Relaxed structures from a DFT study of Mo3Si (Pm-3n); Cr3Si-type structure, in shear on (001) along [010]

They can include metastable forms, forms that only their symmetry keeps from distorting, and reference structures, such as a clean host or a free molecule. Many lattices were held, and may come from another functional.

The crystal (Mo3Si), relaxed in r2SCAN with its shear strain held at 1.4% and its other strains free:
{"group": "Cccm", "cell": {"a": 6.86, "b": 6.957, "c": 4.885}, "sites": [["Mo", "4b", 0, 0.5, 0.25], ["Mo", "8l", 0.1249, 0.1251, 0], ["Si", "4f", 0.25, 0.25, 0.5]]}

The crystal (Mo3Si), relaxed in r2SCAN with its shear strain held at 3.5% and its other strains free:
{"group": "P2/m", "cell": {"a": 4.886, "b": 4.883, "c": 4.89, "beta": 92.0}, "sites": [["Mo", "2k", 0, 0.25, 0.5], ["Mo", "2m", 0.4992, 0, 0.2499], ["Mo", "2n", 0.2501, 0.5, 0.0008], ["Si", "1a", 0, 0, 0], ["Si", "1h", 0.5, 0.5, 0.5]]}

The crystal (Mo3Si), relaxed in r2SCAN with its shear strain held at 7% and its other strains free:
{"group": "P2/m", "cell": {"a": 4.89, "b": 4.879, "c": 4.906, "beta": 94.0}, "sites": [["Mo", "2k", 0, 0.25, 0.5], ["Mo", "2m", 0.4984, 0, 0.2497], ["Mo", "2n", 0.2503, 0.5, 0.0016], ["Si", "1a", 0, 0, 0], ["Si", "1h", 0.5, 0.5, 0.5]]}

The crystal (Mo3Si), relaxed in r2SCAN with its shear strain held at 10.5% and its other strains free:
{"group": "P2/m", "cell": {"a": 4.895, "b": 4.873, "c": 4.933, "beta": 95.97}, "sites": [["Mo", "2k", 0, 0.2501, 0.5], ["Mo", "2m", 0.4979, 0, 0.2494], ["Mo", "2n", 0.2505, 0.5, 0.0023], ["Si", "1a", 0, 0, 0], ["Si", "1h", 0.5, 0.5, 0.5]]}

The crystal (Mo3Si), relaxed in r2SCAN with its shear strain held at 14% and its other strains free:
{"group": "P2/m", "cell": {"a": 4.902, "b": 4.867, "c": 4.97, "beta": 97.91}, "sites": [["Mo", "2k", 0, 0.2501, 0.5], ["Mo", "2m", 0.4972, 0, 0.249], ["Mo", "2n", 0.2508, 0.5, 0.0035], ["Si", "1a", 0, 0, 0], ["Si", "1h", 0.5, 0.5, 0.5]]}

The crystal (Mo3Si), relaxed in r2SCAN with its shear strain held at 17.5% and its other strains free:
{"group": "P2/m", "cell": {"a": 4.911, "b": 4.857, "c": 5.019, "beta": 99.81}, "sites": [["Mo", "2k", 0, 0.2502, 0.5], ["Mo", "2m", 0.4966, 0, 0.2485], ["Mo", "2n", 0.2511, 0.5, 0.0052], ["Si", "1a", 0, 0, 0], ["Si", "1h", 0.5, 0.5, 0.5]]}

The crystal (Mo3Si), relaxed in r2SCAN with its shear strain held at 21% and its other strains free:
{"group": "P2/m", "cell": {"a": 4.924, "b": 4.841, "c": 5.08, "beta": 101.65}, "sites": [["Mo", "2k", 0, 0.2505, 0.5], ["Mo", "2m", 0.496, 0, 0.248], ["Mo", "2n", 0.2516, 0.5, 0.0073], ["Si", "1a", 0, 0, 0], ["Si", "1h", 0.5, 0.5, 0.5]]}

The crystal (Mo3Si), relaxed in r2SCAN with its shear strain held at 24.5% and its other strains free:
{"group": "P2/m", "cell": {"a": 4.936, "b": 4.822, "c": 5.154, "beta": 103.43}, "sites": [["Mo", "2k", 0, 0.251, 0.5], ["Mo", "2m", 0.4957, 0, 0.2476], ["Mo", "2n", 0.2523, 0.5, 0.0095], ["Si", "1a", 0, 0, 0], ["Si", "1h", 0.5, 0.5, 0.5]]}

The crystal (Mo3Si), relaxed in r2SCAN with its shear strain held at 28% and its other strains free:
{"group": "P2/m", "cell": {"a": 4.944, "b": 4.806, "c": 5.242, "beta": 105.12}, "sites": [["Mo", "2k", 0, 0.2517, 0.5], ["Mo", "2m", 0.4957, 0, 0.2478], ["Mo", "2n", 0.2531, 0.5, 0.0108], ["Si", "1a", 0, 0, 0], ["Si", "1h", 0.5, 0.5, 0.5]]}

The crystal (Mo3Si), relaxed in r2SCAN with its shear strain held at 31.5% and its other strains free:
{"group": "P2/m", "cell": {"a": 4.952, "b": 4.791, "c": 5.338, "beta": 106.75}, "sites": [["Mo", "2k", 0, 0.2527, 0.5], ["Mo", "2m", 0.4959, 0, 0.2486], ["Mo", "2n", 0.254, 0.5, 0.0123], ["Si", "1a", 0, 0, 0], ["Si", "1h", 0.5, 0.5, 0.5]]}

The crystal (Mo3Si), relaxed in r2SCAN with its shear strain held at 38.5% and its other strains free:
{"group": "P2/m", "cell": {"a": 4.988, "b": 4.755, "c": 5.543, "beta": 109.83}, "sites": [["Mo", "2k", 0, 0.2549, 0.5], ["Mo", "2m", 0.4934, 0, 0.2558], ["Mo", "2n", 0.2584, 0.5, 0.0118], ["Si", "1a", 0, 0, 0], ["Si", "1h", 0.5, 0.5, 0.5]]}

The crystal (Mo3Si), relaxed in r2SCAN with its shear strain held at 42% and its other strains free:
{"group": "P2/m", "cell": {"a": 5.023, "b": 4.732, "c": 5.657, "beta": 111.26}, "sites": [["Mo", "2k", 0, 0.2556, 0.5], ["Mo", "2m", 0.49, 0, 0.2614], ["Mo", "2n", 0.2658, 0.5, 0.0091], ["Si", "1a", 0, 0, 0], ["Si", "1h", 0.5, 0.5, 0.5]]}

The crystal (Mo3Si), relaxed in r2SCAN with its shear strain held at 35% and its other strains free:
{"group": "P2/m", "cell": {"a": 4.968, "b": 4.775, "c": 5.436, "beta": 108.33}, "sites": [["Mo", "2k", 0, 0.2535, 0.5], ["Mo", "2m", 0.4952, 0, 0.2513], ["Mo", "2n", 0.2558, 0.5, 0.0128], ["Si", "1a", 0, 0, 0], ["Si", "1h", 0.5, 0.5, 0.5]]}

The crystal (Mo3Si), relaxed in PBEsol with its shear strain held at 1.4% and its other strains free:
{"group": "Cccm", "cell": {"a": 6.829, "b": 6.925, "c": 4.862}, "sites": [["Mo", "4b", 0, 0.5, 0.25], ["Mo", "8l", 0.1249, 0.1251, 0.5], ["Si", "4e", 0.25, 0.25, 0]]}

The crystal (Mo3Si), relaxed in PBEsol with its shear strain held at 3.5% and its other strains free:
{"group": "P2/m", "cell": {"a": 4.864, "b": 4.861, "c": 4.868, "beta": 92.0}, "sites": [["Mo", "2k", 0, 0.25, 0.5], ["Mo", "2m", 0.4992, 0, 0.2499], ["Mo", "2n", 0.2501, 0.5, 0.0008], ["Si", "1a", 0, 0, 0], ["Si", "1h", 0.5, 0.5, 0.5]]}

The crystal (Mo3Si), relaxed in PBEsol with its shear strain held at 7% and its other strains free:
{"group": "P2/m", "cell": {"a": 4.867, "b": 4.857, "c": 4.883, "beta": 94.0}, "sites": [["Mo", "2k", 0, 0.25, 0.5], ["Mo", "2m", 0.4984, 0, 0.2497], ["Mo", "2n", 0.2503, 0.5, 0.0017], ["Si", "1a", 0, 0, 0], ["Si", "1h", 0.5, 0.5, 0.5]]}

The crystal (Mo3Si), relaxed in PBEsol with its shear strain held at 10.5% and its other strains free:
{"group": "P2/m", "cell": {"a": 4.873, "b": 4.852, "c": 4.909, "beta": 95.97}, "sites": [["Mo", "2k", 0, 0.25, 0.5], ["Mo", "2m", 0.4979, 0, 0.2495], ["Mo", "2n", 0.2505, 0.5, 0.0023], ["Si", "1a", 0, 0, 0], ["Si", "1h", 0.5, 0.5, 0.5]]}

The crystal (Mo3Si), relaxed in PBEsol with its shear strain held at 14% and its other strains free:
{"group": "P2/m", "cell": {"a": 4.88, "b": 4.845, "c": 4.946, "beta": 97.91}, "sites": [["Mo", "2k", 0, 0.2501, 0.5], ["Mo", "2m", 0.4972, 0, 0.2491], ["Mo", "2n", 0.2507, 0.5, 0.0034], ["Si", "1a", 0, 0, 0], ["Si", "1h", 0.5, 0.5, 0.5]]}

The crystal (Mo3Si), relaxed in PBEsol with its shear strain held at 17.5% and its other strains free:
{"group": "P2/m", "cell": {"a": 4.89, "b": 4.834, "c": 4.994, "beta": 99.81}, "sites": [["Mo", "2k", 0, 0.2502, 0.5], ["Mo", "2m", 0.4966, 0, 0.2487], ["Mo", "2n", 0.2511, 0.5, 0.0049], ["Si", "1a", 0, 0, 0], ["Si", "1h", 0.5, 0.5, 0.5]]}

The crystal (Mo3Si), relaxed in PBEsol with its shear strain held at 21% and its other strains free:
{"group": "P2/m", "cell": {"a": 4.902, "b": 4.818, "c": 5.055, "beta": 101.65}, "sites": [["Mo", "2k", 0, 0.2505, 0.5], ["Mo", "2m", 0.4961, 0, 0.2481], ["Mo", "2n", 0.2516, 0.5, 0.0067], ["Si", "1a", 0, 0, 0], ["Si", "1h", 0.5, 0.5, 0.5]]}

The crystal (Mo3Si), relaxed in PBEsol with its shear strain held at 24.5% and its other strains free:
{"group": "P2/m", "cell": {"a": 4.913, "b": 4.8, "c": 5.129, "beta": 103.43}, "sites": [["Mo", "2k", 0, 0.2509, 0.5], ["Mo", "2m", 0.496, 0, 0.2477], ["Mo", "2n", 0.2522, 0.5, 0.0085], ["Si", "1a", 0, 0, 0], ["Si", "1h", 0.5, 0.5, 0.5]]}

The crystal (Mo3Si), relaxed in PBEsol with its shear strain held at 28% and its other strains free:
{"group": "P2/m", "cell": {"a": 4.92, "b": 4.785, "c": 5.216, "beta": 105.13}, "sites": [["Mo", "2k", 0, 0.2516, 0.5], ["Mo", "2m", 0.4962, 0, 0.248], ["Mo", "2n", 0.2531, 0.5, 0.0095], ["Si", "1a", 0, 0, 0], ["Si", "1h", 0.5, 0.5, 0.5]]}

The crystal (Mo3Si), relaxed in PBEsol with its shear strain held at 31.5% and its other strains free:
{"group": "P2/m", "cell": {"a": 4.927, "b": 4.77, "c": 5.309, "beta": 106.77}, "sites": [["Mo", "2k", 0, 0.2523, 0.5], ["Mo", "2m", 0.4965, 0, 0.2487], ["Mo", "2n", 0.254, 0.5, 0.0104], ["Si", "1a", 0, 0, 0], ["Si", "1h", 0.5, 0.5, 0.5]]}

The crystal (Mo3Si), relaxed in PBEsol with its shear strain held at 38.5% and its other strains free:
{"group": "P2/m", "cell": {"a": 4.962, "b": 4.735, "c": 5.509, "beta": 109.87}, "sites": [["Mo", "2k", 0, 0.2539, 0.5], ["Mo", "2m", 0.4956, 0, 0.2535], ["Mo", "2n", 0.2579, 0.5, 0.0087], ["Si", "1a", 0, 0, 0], ["Si", "1h", 0.5, 0.5, 0.5]]}

The crystal (Mo3Si), relaxed in PBEsol with its shear strain held at 42% and its other strains free:
{"group": "P2/m", "cell": {"a": 4.987, "b": 4.716, "c": 5.616, "beta": 111.32}, "sites": [["Mo", "2k", 0, 0.2547, 0.5], ["Mo", "2m", 0.4939, 0, 0.2579], ["Mo", "2n", 0.2616, 0.5, 0.0064], ["Si", "1a", 0, 0, 0], ["Si", "1h", 0.5, 0.5, 0.5]]}

The crystal (Mo3Si), relaxed in PBEsol with its shear strain held at 35% and its other strains free:
{"group": "P2/m", "cell": {"a": 4.943, "b": 4.753, "c": 5.406, "beta": 108.35}, "sites": [["Mo", "2k", 0, 0.2528, 0.5], ["Mo", "2m", 0.4961, 0, 0.2509], ["Mo", "2n", 0.2559, 0.5, 0.0101], ["Si", "1a", 0, 0, 0], ["Si", "1h", 0.5, 0.5, 0.5]]}

The crystal (Mo3Si), relaxed in RPBE with its shear strain held at 1.4% and its other strains free:
{"group": "Cccm", "cell": {"a": 6.92, "b": 7.018, "c": 4.927}, "sites": [["Mo", "4b", 0, 0.5, 0.25], ["Mo", "8l", 0.1248, 0.1252, 0.5], ["Si", "4e", 0.25, 0.25, 0]]}

The crystal (Mo3Si), relaxed in RPBE with its shear strain held at 3.5% and its other strains free:
{"group": "P2/m", "cell": {"a": 4.929, "b": 4.926, "c": 4.933, "beta": 92.0}, "sites": [["Mo", "2k", 0, 0.25, 0.5], ["Mo", "2m", 0.4991, 0, 0.2499], ["Mo", "2n", 0.2501, 0.5, 0.0009], ["Si", "1a", 0, 0, 0], ["Si", "1h", 0.5, 0.5, 0.5]]}

The crystal (Mo3Si), relaxed in RPBE with its shear strain held at 7% and its other strains free:
{"group": "P2/m", "cell": {"a": 4.933, "b": 4.921, "c": 4.949, "beta": 94.0}, "sites": [["Mo", "2k", 0, 0.25, 0.5], ["Mo", "2m", 0.4983, 0, 0.2497], ["Mo", "2n", 0.2502, 0.5, 0.0018], ["Si", "1a", 0, 0, 0], ["Si", "1h", 0.5, 0.5, 0.5]]}

The crystal (Mo3Si), relaxed in RPBE with its shear strain held at 10.5% and its other strains free:
{"group": "P2/m", "cell": {"a": 4.938, "b": 4.916, "c": 4.976, "beta": 95.97}, "sites": [["Mo", "2k", 0, 0.2501, 0.5], ["Mo", "2m", 0.4976, 0, 0.2494], ["Mo", "2n", 0.2505, 0.5, 0.0026], ["Si", "1a", 0, 0, 0], ["Si", "1h", 0.5, 0.5, 0.5]]}

The crystal (Mo3Si), relaxed in RPBE with its shear strain held at 14% and its other strains free:
{"group": "P2/m", "cell": {"a": 4.946, "b": 4.909, "c": 5.014, "beta": 97.91}, "sites": [["Mo", "2k", 0, 0.2502, 0.5], ["Mo", "2m", 0.4968, 0, 0.2491], ["Mo", "2n", 0.2507, 0.5, 0.0039], ["Si", "1a", 0, 0, 0], ["Si", "1h", 0.5, 0.5, 0.5]]}

The crystal (Mo3Si), relaxed in RPBE with its shear strain held at 17.5% and its other strains free:
{"group": "P2/m", "cell": {"a": 4.956, "b": 4.898, "c": 5.064, "beta": 99.8}, "sites": [["Mo", "2k", 0, 0.2503, 0.5], ["Mo", "2m", 0.4961, 0, 0.2487], ["Mo", "2n", 0.251, 0.5, 0.0056], ["Si", "1a", 0, 0, 0], ["Si", "1h", 0.5, 0.5, 0.5]]}

The crystal (Mo3Si), relaxed in RPBE with its shear strain held at 21% and its other strains free:
{"group": "P2/m", "cell": {"a": 4.969, "b": 4.883, "c": 5.127, "beta": 101.64}, "sites": [["Mo", "2k", 0, 0.2506, 0.5], ["Mo", "2m", 0.4955, 0, 0.2482], ["Mo", "2n", 0.2514, 0.5, 0.0078], ["Si", "1a", 0, 0, 0], ["Si", "1h", 0.5, 0.5, 0.5]]}

The crystal (Mo3Si), relaxed in RPBE with its shear strain held at 24.5% and its other strains free:
{"group": "P2/m", "cell": {"a": 4.981, "b": 4.863, "c": 5.204, "beta": 103.41}, "sites": [["Mo", "2k", 0, 0.251, 0.5], ["Mo", "2m", 0.4954, 0, 0.2478], ["Mo", "2n", 0.252, 0.5, 0.0098], ["Si", "1a", 0, 0, 0], ["Si", "1h", 0.5, 0.5, 0.5]]}

The crystal (Mo3Si), relaxed in RPBE with its shear strain held at 28% and its other strains free:
{"group": "P2/m", "cell": {"a": 4.987, "b": 4.847, "c": 5.294, "beta": 105.11}, "sites": [["Mo", "2k", 0, 0.2518, 0.5], ["Mo", "2m", 0.4955, 0, 0.248], ["Mo", "2n", 0.2528, 0.5, 0.0109], ["Si", "1a", 0, 0, 0], ["Si", "1h", 0.5, 0.5, 0.5]]}

The crystal (Mo3Si), relaxed in RPBE with its shear strain held at 31.5% and its other strains free:
{"group": "P2/m", "cell": {"a": 4.994, "b": 4.833, "c": 5.391, "beta": 106.73}, "sites": [["Mo", "2k", 0, 0.2526, 0.5], ["Mo", "2m", 0.4956, 0, 0.2489], ["Mo", "2n", 0.2539, 0.5, 0.012], ["Si", "1a", 0, 0, 0], ["Si", "1h", 0.5, 0.5, 0.5]]}

The crystal (Mo3Si), relaxed in RPBE with its shear strain held at 38.5% and its other strains free:
{"group": "P2/m", "cell": {"a": 5.031, "b": 4.795, "c": 5.601, "beta": 109.8}, "sites": [["Mo", "2k", 0, 0.2546, 0.5], ["Mo", "2m", 0.4927, 0, 0.2567], ["Mo", "2n", 0.2594, 0.5, 0.0105], ["Si", "1a", 0, 0, 0], ["Si", "1h", 0.5, 0.5, 0.5]]}

The crystal (Mo3Si), relaxed in RPBE with its shear strain held at 42% and its other strains free:
{"group": "P2/m", "cell": {"a": 5.064, "b": 4.773, "c": 5.715, "beta": 111.23}, "sites": [["Mo", "2k", 0, 0.2552, 0.5], ["Mo", "2m", 0.4894, 0, 0.2627], ["Mo", "2n", 0.2654, 0.5, 0.0081], ["Si", "1a", 0, 0, 0], ["Si", "1h", 0.5, 0.5, 0.5]]}

The crystal (Mo3Si), relaxed in RPBE with its shear strain held at 35% and its other strains free:
{"group": "P2/m", "cell": {"a": 5.01, "b": 4.814, "c": 5.492, "beta": 108.3}, "sites": [["Mo", "2k", 0, 0.2533, 0.5], ["Mo", "2m", 0.4946, 0, 0.2522], ["Mo", "2n", 0.2563, 0.5, 0.012], ["Si", "1a", 0, 0, 0], ["Si", "1h", 0.5, 0.5, 0.5]]}
